PBE predicts that MgIrSb₂ in #160 has a density of 6.453 g/cm³, a mean distance to the nearest neighbour of 2.604 Å, a lattice constant a of 4.360 Å, a lattice constant c of 21.57 Å and a mean distance from the Sb site to its first shell of neighbours of 2.665 Å.
PBE gives tungsten trisulphide (WS₃) in #221 a density of 4.529 g/cm³, a mean distance to the nearest neighbour of 2.341 Å, a lattice constant a of 4.683 Å and a mean distance from the S site to its 2 nearest neighbours of 2.341 Å.
rVV10 gives GaAlPSb in R3m a density of 4.024 g/cm³, a mean distance to the nearest neighbour of 2.475 Å, a lattice constant a of 4.173 Å, a lattice constant c of 20.47 Å and a mean distance from the P site to its 4 nearest neighbours of 2.483 Å.
PBEsol predicts that CsCl-type LiHg in #221 (+0.75% strain applied along the [110] axis) has a density of 9.799 g/cm³, a mean distance to the nearest neighbour of 2.834 Å, a shortest distance from Li to its first shell of neighbours of 2.834 Å, a longest distance from Li to its first shell of neighbours of 2.841 Å and a mean transverse strain of -0.236 %.
PBEsol gives Y₂Sc₂GaN₅ in #8 a density of 5.488 g/cm³, a mean distance to the nearest neighbour of 2.171 Å, a lattice constant a of 10.17 Å, a lattice constant b of 4.636 Å, a lattice constant c of 7.201 Å and a β of the conventional cell of 133.4 °.
PBE predicts that cubic Laves phase Au₂Na (+0.75% strain applied along the [110] axis) has a density of 11.05 g/cm³, a mean distance to the nearest neighbour of 2.962 Å, a shortest distance from Na to its first shell of neighbours of 3.278 Å, a longest distance from Na to its first shell of neighbours of 3.448 Å and a mean transverse strain of -0.230 %.
PBE predicts that SrMnNO₂ in #123 has a density of 5.442 g/cm³, a mean distance to the nearest neighbour of 2.061 Å, a lattice constant a of 3.983 Å, a lattice constant c of 3.626 Å and a mean distance from the Mn site to its 6 nearest neighbours of 1.932 Å.
PBE gives ordered Sn₀.₁₂₅Si₀.₃₇₅Ge₀.₅ in #8 (ordered, space group Cm, 42% unlike pairs) a density of 4.300 g/cm³, a mean distance to the nearest neighbour of 2.452 Å, a lattice constant a of 26.68 Å, a lattice constant b of 4.065 Å, a lattice constant c of 7.056 Å and a β of the conventional cell of 95.16 °.